crystal & space group & functional & compression modulus [GPa] \\
\hline
tetragonal Nb4CoGa & P4/nbm, No. 125 & DFT-r2SCAN & 181 \\
orthorhombic Rh6ZnAl5 & Immm, No. 71 & DFT-r2SCAN & 213 \\
Mn15ReN16 & Im-3m & DFT-r2SCAN & 207 \\
hexagonal HoIrSn & P-62m, No. 189 & DFT-r2SCAN & 133 \\
Rh2Ir2Si3As & P21/c & DFT-r2SCAN & 207 \\
Ra2Fe2GeO7 & P21 & r2SCAN+U & 82 \\
Co21Cu6Al25Ge2 & Pmmm & DFT-r2SCAN & 169 \\
rhombohedral Hf3N2 & R3m, No. 160 & DFT-r2SCAN & 212 \\
triclinic In3AsSe6 & P-1, No. 2 & r2SCAN+rVV10 & 26 \\
tetragonal Cs2CuGaBi2 & P4_2/m, No. 84 & DFT-r2SCAN & 15 \\
Sc6Ni15Si7 & R3m & DFT-r2SCAN & 163 \\
hexagonal K2B3C13 & P6/mmm, No. 191 & DFT-r2SCAN & 100 \\
triclinic Tl4Al2SiTe2S5 & P-1, No. 2 & r2SCAN+rVV10 & 24 \\
rhombohedral Hf2MoAl3 & R-3m, No. 166 & DFT-r2SCAN & 147 \\
triclinic AgVMoTeO8 & P-1, No. 2 & DFT-r2SCAN & 23 \\
tetragonal ZrSi & I4_1/amd, No. 141 & DFT-r2SCAN & 150 \\